DFT results

At the LDA level, a neutral interstitial B atom (B_{i}) in tetragonal In5Ir in I4/mcm (Ir-rich environment, 24 atoms per supercell) (remark: doubtful: it includes the strain energy of another functional's geometry) shows an energy of formation of 1.7 eV.

According to HSE06, neutral Se on the As site (Se_{As}) in monoclinic Sc6As2Te3Se in C2/m (relative to the pure elements, supercell of 36 atoms) (remark: doubtful: it includes the strain energy of another functional's geometry) has an energy of formation of -0.1 eV.

According to PBEsol, the neutral Au vacancy (V_{Au}) (site 1 of 5) in tetragonal AlAgAu14 in P4/mmm (relative to the pure elements, supercell of 32 atoms) has an energy of formation of 0.6 eV.

According to PBEsol, a neutral Ni vacancy (V_{Ni}) in Ni (relative to the pure elements, supercell of 27 atoms) has an energy of formation of 1.7 eV. Measurements on Ni (Fm-3m) find a vacancy formation energy of 1.6 eV (monovacancy formation enthalpy, quenching).

According to PBEsol, a neutral Rh vacancy in MgRhCo2C in P4/mmm (30-atom cell, from the pure elements) has an energy of formation of 1.0 eV.

According to PBEsol, neutral Ti on the vanadium site (Ti_{V}) (site 2 of 2) in trigonal MoV2TiN4 in P3m1 (relative to the pure elements, supercell of 32 atoms) has an energy of formation of -0.8 eV.

At the SevenNet-0 (machine-learned potential) level, a neutral P vacancy in CsCaP in P4/nmm (48-atom cell, from the pure elements) shows an energy of formation of 2.2 eV.

According to rSCAN, the neutral Au vacancy (V_{Au}) in hexagonal Sn3Cu2Au in P63/mmc (relative to the pure elements, supercell of 36 atoms) (remark: doubtful: it includes the strain energy of another functional's geometry) has an energy of formation of 0.9 eV.